First-principles data

Task: estimate the ωB97M-V//ωB97X-D3(BJ) result for the gas-phase dissociation c-C5F8⁺ → C5F7 (SMILES F[C]1C(F)=C(F)C(F)(F)C1(F)F) + F⁺ (parent molecule: octafluorocyclopentene) (remark: not checked against measurements).
Answer: dissociation energy at 0 K 11.04 eV

Task: estimate the TASK result for vacant O site near the boundary between non-crystalline Al2O3 and non-crystalline InGaZnO4 (1.2 Å deep in the a-Al2O3 layer measured from interface 1, bonded to 2 Al and 1 Ga) (remark: one site in one model; one charge is only metastable; includes a wider rearrangement of the stack; not converged with the cell's size; a lower structure may be missing; the same calculation in HSE06 missed its lab check).
Answer: +2/+1 CTL referenced to the VBM of amorphous InGaZnO4 3.06 eV

Task: estimate the PBEsol on HSE06 geometries result for yttrium in an interstitial position in diamond cubic elemental silicon (Fd-3m, #227) (charge +2, spin 1/2, about C3v symmetry, nucleus: Si with 4 Si at 2.34 to 2.36 Å, 4.58 Å from the atom with the most spin, mean of 3 alike).
Answer: spin density integrated over the atom's Voronoi cell 0.006 electrons

Q: What does r²SCAN give for a lithium atom occupying a zinc lattice site in indium gallium zinc oxide (P2/m, #10) (cation-ordered structure, total magnetic moment 1 μB for q = 0 and 0 μB for q = -1) (remark: depends on the cell's size)?
A: The mass-weighted structural difference ΔQ = (Σ m_i ΔR_i²)^½ between charge states 0 and -1 is 0.63 amu^½ Å and the maximum atomic displacement between charge states 0 and -1 is 0.04 Å.

Q: What does ωB97M-V//ωB97X-D3(BJ) give for Al(OH)(g) + e⁻ → Al(g) + OH⁻(g) (remark: not checked against measurements)?
A: The thermodynamic threshold (T = 0 K) is 3.97 eV.

Q: What does transition-state theory on r2SCAN+rVV10 give for the reaction Si-H* + SiMe3(NMe2) → Si-NMe2* + SiHMe3 (SiMe3(NMe2) = (dimethylamino)trimethylsilane) on α-cristobalite SiO2(101) with 4.9 Si-H per nm² (1.63 nm² cell, gas at 10 Pa) (remark: this method missed its lab check on sticking probabilities)?
A: The lg(r_net / s⁻¹) per site, competing pathways excluded, T = 150 °C is -15.7, the lg(r_net / s⁻¹) per site, competing pathways excluded, T = 250 °C is -13.3, the lg(r_net / s⁻¹) per site, competing pathways excluded, T = 350 °C is -11.6 and the lg(r_net / s⁻¹) per site, competing pathways excluded, T = 450 °C is -10.3.

Task: estimate the transition-state theory with Eckart tunneling on ωB97M-V//ωB97X-D3(BJ) result for the protolytic ligand substitution of NbCl5(g) with (CH3)2NNH2(g) that produces Nb(CH3N(CH3)NH)Cl4(g) and releases HCl(g) (remark: this method missed its lab check on rates; overstated, as the saddle lies below the reactants).
Answer: log₁₀ reaction probability per collision (100 °C, high-pressure limit) -4.0, log₁₀ reaction probability per collision (200 °C, high-pressure limit) -4.4, log₁₀ reaction probability per collision (300 °C, high-pressure limit) -4.7 and log₁₀ reaction probability per collision (400 °C, high-pressure limit) -4.8

Task: estimate the optB88-vdW//rev-vdW-DF2 result for the ligand-dissociation step Rh(cyclo[CH2CHCHCHCHCH])* ⟶ Rh* + cyclo[CH2CHCHCHCHCH]* at the Rh(211) surface (remark: the same calculation in rev-vdW-DF2 missed its lab check).
Answer: forward barrier E_a,fwd, referenced to the adsorbed reactant 0.59 eV

Task: estimate the r2SCAN+rVV10 result for (cyclopentadienyl)tris(dimethylamido)hafnium adsorbed on a full inhibitor layer of hexafluoroacetylacetone (enol) (bound by Hhfac → C5HO2F6* + ½ H2; 2.7 per nm²), less one molecule per cell, on bare (111) face of copper (1.48 nm² surface unit cell) (remark: the inhibitors move aside, over an unknown barrier).
Answer: d(H_ads–Cu_surf), shortest 1.99 Å, vertical distance of the precursor's Hf above the undisturbed layer's highest heavy atom 0.5 Å and net molecular charge in the adsorbed state (Bader partitioning) 0.16 e

Q: What does transition-state theory on r2SCAN+rVV10 (no better than guessing on published processes) give for the initial uptake of RuO4 after the inhibitor 1,2,4-triazole (100 Pa; a full layer wherever it stays) on clean TiN(100) vs. amorphous Si3N4 (4.3 NH2/nm², 4.3 NH/nm²) (precursor partial pressure 10 Pa) (remark: this method missed its lab check on sticking probabilities; first steps on ideal surfaces, not a film's selectivity; one patch of a glass that a learned potential made; the limits are for a further step that takes 1 s or no time; the slab has a lower form; this approach missed its lab check on selectivity; uptake on TiN(100) is rough)?
A: The lower end of the estimated range of log10 of the TiN(100) versus Si3N4 uptake-rate ratio at 150 °C is -3.5, the lower end of the estimated range of log10 of the TiN(100) versus Si3N4 uptake-rate ratio at 250 °C is -2.7, the lower end of the estimated range of log10 of the TiN(100) versus Si3N4 uptake-rate ratio at 350 °C is -2.1, the upper limit of log10 of the uptake rate on TiN(100) over that on Si3N4 at 150 °C is -0.5, the upper limit of log10 of the uptake rate on TiN(100) over that on Si3N4 at 250 °C is -0.3 and the upper limit of log10 of the uptake rate on TiN(100) over that on Si3N4 at 350 °C is -0.2.

Task: estimate the ωB97M-V//PBE0-D3(BJ) result for the gas-phase reaction [InCl2(NMe2)]2 → 2 InCl2(NMe2) (remark: not checked against measurements).
Answer: dissociation enthalpy (T = 298 K) 251.3 kJ mol⁻¹, Gibbs free energy of reaction at 298 K and 1 bar 185 kJ mol⁻¹, Gibbs free energy of reaction at 500 K and 1 bar 140 kJ mol⁻¹ and Gibbs free energy of reaction at 700 K and 1 bar 98 kJ mol⁻¹

Q: What does r2SCAN-D4//ωB97X-D3(BJ) give for the gas-phase dissociative ionization e⁻ + 2-C4F8 → CF3CFCCF3⁺ (rearranged) + F + 2 e⁻ (parent molecule: (E)-octafluoro-2-butene)?
A: The thermodynamic threshold (T = 0 K) is 13.00 eV.